- Ta3Nb2VAs3P3 in C2, +1.5% uniaxial strain along [001]: PET-OMat-S (machine-learned potential) E_strained − E_unstrained 3.370 meV atom⁻¹, uniaxial stress σ (positive in tension) 4.109 GPa
- YCu2Sn2 in P4/nmm, -2% biaxial strain in the (001) plane: DFT (PBEsol) (remark: doubtful) E_strained − E_unstrained 6.120 meV atom⁻¹
- Al3 Co2 Fe2 Si1 in P4/mmm, -1% axial strain in the [001] direction: SevenNet-0 (machine-learned potential) E_strained − E_unstrained 0.721 meV atom⁻¹, uniaxial stress σ (positive in tension) -2.045 GPa
- HfMoZr4N6 in Pm, +1.2% uniaxial strain along [001]: MACE-MPA-0 (machine-learned potential) E_strained − E_unstrained 1.309 meV atom⁻¹, uniaxial stress σ (positive in tension) 2.920 GPa
- cubic K2SnCl6 in Fm-3m, +1% biaxial strain in the (001) plane: DFT (r2SCAN) E_strained − E_unstrained 0.226 meV atom⁻¹, mean in-plane stress (negative in compression) 0.220 GPa
- ε-Cu3Sn in Pmmn, under uniaxial strain of +2.4% in the [010] direction, other dimensions fixed: PET-OMAD-S (machine-learned potential) E_strained − E_unstrained 3.831 meV atom⁻¹, uniaxial stress σ (positive in tension) 3.507 GPa
- potassium tetrachloroaurate in P2_1/c, +2.4% axial strain in the [010] direction: DFT (PBEsol) E_strained − E_unstrained 0.341 meV atom⁻¹, uniaxial stress σ (positive in tension) 0.219 GPa
- Al1 Rh1 Ru1 Ti1 in F-43m, +1.2% equibiaxial strain in (110): hybrid DFT (HSE06) E_strained − E_unstrained 5.045 meV atom⁻¹, mean in-plane stress (negative in compression) 5.460 GPa
- Au1 In2 Ti3 in P4/mmm, ε_biax = +3% in the (001) plane, all other strains zero: PET-OMat-S (machine-learned potential) E_strained − E_unstrained 20.75 meV atom⁻¹, mean in-plane stress (negative in compression) 5.518 GPa
- Nb3GeO6 in P6322, +1.6% biaxial strain in the (0001) plane: SevenNet-l3i5 (machine-learned potential) E_strained − E_unstrained 6.207 meV atom⁻¹, mean in-plane stress (negative in compression) 4.578 GPa
- Al1 Ga4 N1 P4 in R3m, -3% equibiaxial strain in (0001): DFT-LDA E_strained − E_unstrained 22.41 meV atom⁻¹, mean in-plane stress (negative in compression) -6.964 GPa
- B1 titanium carbide, +1% axial strain in the [110] direction: PET-OMAD-S (machine-learned potential) E_strained − E_unstrained 1.089 meV atom⁻¹, uniaxial stress σ (positive in tension) 3.633 GPa